First-principles data

Task: estimate the GGA-PBEsol result for Sr<sub>2</sub>SbBr (space group R-3m) (remark: doubtful).
Answer: average high-frequency dielectric constant 6.862 and static refractive index n(0) averaged over directions 2.619

Q: What does GGA-PBEsol give for KRb3Br3ClF4 (space group Amm2, No. 38)?
A: The average high-frequency dielectric constant is 2.794 and the static refractive index n(0) averaged over directions is 1.671.

Q: What does r²SCAN give for Rb<sub>4</sub>Pd<sub>2</sub>Se<sub>3</sub>S (space group Cm)?
A: The average high-frequency dielectric constant is 5.531 and the static refractive index n(0) averaged over directions is 2.352.

Q: What does GGA-PBEsol give for wurtzite GaP (space group P63mc) (remark: doubtful)?
A: The average high-frequency dielectric constant is 10.39 and the static refractive index n(0) averaged over directions is 3.223.
Experimentally, GaP (F-43m) has an electronic permittivity of 8.998 (single crystal, 300 K, infrared optical measurement) and a refractive index of 3.31.

Task: estimate the AK13 result for TlNbO<sub>4</sub> (space group Pnc2) (constrained to the InNbO<sub>4</sub> lattice).
Answer: average high-frequency dielectric constant 5.557 and static refractive index n(0) averaged over directions 2.357

Q: What does r²SCAN give for BaSrO4 (space group Amm2)?
A: The average high-frequency dielectric constant is 2.800 and the static refractive index n(0) averaged over directions is 1.673.

Task: estimate the r2SCAN+D4 result for MgCd<sub>4</sub>S<sub>2</sub>Se<sub>3</sub> (space group R3m) (remark: doubtful).
Answer: average high-frequency dielectric constant 5.662 and static refractive index n(0) averaged over directions 2.379

Q: What does GGA-PBEsol give for ZnIn<sub>3</sub>AsSe<sub>4</sub> (space group P1) (remark: doubtful)?
A: The average high-frequency dielectric constant is 9.157 and the static refractive index n(0) averaged over directions is 3.026.

Task: estimate the GGA-PBEsol result for CoPSe (space group P2<sub>1</sub>3) (remark: doubtful).
Answer: average high-frequency dielectric constant 23.84 and static refractive index n(0) averaged over directions 4.883

Q: What does GGA-PBEsol give for langasite-type Ca<sub>3</sub>Ga<sub>3</sub>Si<sub>2</sub>NbO<sub>14</sub>?
A: The average high-frequency dielectric constant is 3.646, the static refractive index n(0) averaged over directions is 1.909 and the birefringence (n<sub>e</sub> − n<sub>o</sub>) is 0.103.

Task: estimate the GGA-PBEsol result for CsBr (space group P6<sub>3</sub>/mmc).
Answer: average high-frequency dielectric constant 2.683, static refractive index n(0) averaged over directions 1.638 and birefringence (n<sub>e</sub> − n<sub>o</sub>) 0.040
As measured, CsBr (Pm-3m) has an electronic permittivity of 2.78 (square of refractive index). As measured, CsBr (phase not stated) has a refractive index of 1.698 (at 589 nm, coordination number 8).

Q: What does r2SCAN+D3(BJ)-ATM give for SrTiO<sub>3</sub> (space group P2<sub>1</sub>/m)?
A: The average high-frequency dielectric constant is 3.350 and the static refractive index n(0) averaged over directions is 1.830.
As measured, SrTiO3 (Pm-3m) has an electronic permittivity of 6.2 (from n squared). As measured, SrTiO3 (phase not stated) has a refractive index of 2.38 (4.2 to 300 K).

Task: estimate the GGA-PBEsol result for AgCuCdSiS<sub>4</sub> (space group I-4) (remark: doubtful).
Answer: average high-frequency dielectric constant 7.637 and static refractive index n(0) averaged over directions 2.764

Q: What does r²SCAN give for KScSeTe (space group R3m)?
A: The average high-frequency dielectric constant is 6.626 and the static refractive index n(0) averaged over directions is 2.574.

Task: estimate the PBEsol+D3(BJ) result for BaZnO2 (space group P3121).
Answer: average high-frequency dielectric constant 4.245, static refractive index n(0) averaged over directions 2.060 and birefringence (n<sub>e</sub> − n<sub>o</sub>) 0.014

Task: estimate the LDA result for SrHOBr (space group P63mc).
Answer: average high-frequency dielectric constant 3.104, static refractive index n(0) averaged over directions 1.762 and birefringence (n<sub>e</sub> − n<sub>o</sub>) -0.011

Q: What does GGA-PBEsol give for Sc<sub>2</sub>AlGaW<sub>2</sub>O<sub>12</sub> (space group P-3)?
A: The average high-frequency dielectric constant is 5.562, the static refractive index n(0) averaged over directions is 2.358 and the birefringence (n<sub>e</sub> − n<sub>o</sub>) is -0.228.

Task: estimate the GGA-PBEsol result for Sr<sub>2</sub>Ca<sub>3</sub>Bi<sub>2</sub>O<sub>2</sub> (space group P-4m2) (remark: doubtful).
Answer: average high-frequency dielectric constant 9.677 and static refractive index n(0) averaged over directions 3.111

Task: estimate the r²SCAN result for GaB4AsP3Sb (space group P1).
Answer: average high-frequency dielectric constant 10.32 and static refractive index n(0) averaged over directions 3.213

Task: estimate the r2SCAN+D3(BJ) result for CsK<sub>3</sub>Cl<sub>4</sub> (space group Cmmm).
Answer: average high-frequency dielectric constant 2.305 and static refractive index n(0) averaged over directions 1.518

Task: estimate the GGA-PBEsol result for GaB3P4 (space group Cm) (remark: doubtful).
Answer: average high-frequency dielectric constant 10.29 and static refractive index n(0) averaged over directions 3.208

Task: estimate the GGA-PBEsol result for LiSrAs (space group P-6m2) (constrained to the LiBaAs lattice) (remark: doubtful).
Answer: average high-frequency dielectric constant 9.986 and static refractive index n(0) averaged over directions 3.160

Task: estimate the GGA-PBEsol result for HfTiGe2C4 (space group P3m1) (on the lattice of HfTiSi2C4) (remark: doubtful).
Answer: average high-frequency dielectric constant 13.22 and static refractive index n(0) averaged over directions 3.636

Task: estimate the GGA-PBEsol result for TiPtO<sub>4</sub> (space group I4<sub>1</sub>md) (remark: doubtful).
Answer: average high-frequency dielectric constant 9.696, κ<sub>l</sub>,avg (300 K) 11.52 W m⁻¹ K⁻¹, lattice contribution to the thermal conductivity normal to the c axis at 300 K 11.12 W m⁻¹ K⁻¹, c-axis lattice thermal conductivity at 300 K 12.32 W m⁻¹ K⁻¹, lattice thermal conductivity (κ<sub>xx</sub> + κ<sub>yy</sub> + κ<sub>zz</sub>)/3 at 300 K with one isotope per element 11.56 W m⁻¹ K⁻¹ and static refractive index n(0) averaged over directions 3.114

Q: What does r²SCAN give for Na<sub>2</sub>HOCl (space group P2<sub>1</sub>/m)?
A: The average high-frequency dielectric constant is 2.345 and the static refractive index n(0) averaged over directions is 1.531.

Q: What does GGA-PBEsol give for K<sub>2</sub>TlVSe<sub>4</sub> (space group I-42m) (at p = 1.5 GPa) (remark: doubtful)?
A: The average high-frequency dielectric constant is 7.522 and the static refractive index n(0) averaged over directions is 2.743.

Q: What does r2SCAN+D3(BJ)-ATM give for Ba<sub>2</sub>ZnCd<sub>3</sub>O<sub>6</sub> (space group C2) (remark: doubtful)?
A: The average high-frequency dielectric constant is 4.725 and the static refractive index n(0) averaged over directions is 2.174.

Task: estimate the GGA-PBEsol result for HgBiOSe (space group C2) (remark: doubtful: differences from other cells or methods may come from unequal k-meshes, smearings or other settings).
Answer: average high-frequency dielectric constant 12.26

Task: estimate the GGA-PBEsol result for B4PAsSb2 (space group Amm2) (remark: doubtful).
Answer: average high-frequency dielectric constant 10.96, κ<sub>l</sub>,avg (300 K) 166.3 W m⁻¹ K⁻¹, lattice thermal conductivity (κ<sub>xx</sub> + κ<sub>yy</sub> + κ<sub>zz</sub>)/3 at 300 K with one isotope per element 199.8 W m⁻¹ K⁻¹ and static refractive index n(0) averaged over directions 3.310

Q: What does GGA-PBEsol give for Na<sub>4</sub>Be<sub>4</sub>AsP<sub>3</sub> (space group Imm2) (remark: doubtful)?
A: The average high-frequency dielectric constant is 7.734 and the static refractive index n(0) averaged over directions is 2.781.

Task: estimate the GGA-PBEsol result for BaSrIn<sub>4</sub>O<sub>8</sub> (space group Pm).
Answer: average high-frequency dielectric constant 4.274 and static refractive index n(0) averaged over directions 2.067

Task: estimate the r2SCAN+D4 result for MgCd2ZnTe4 (space group R3m).
Answer: average high-frequency dielectric constant 6.867 and static refractive index n(0) averaged over directions 2.620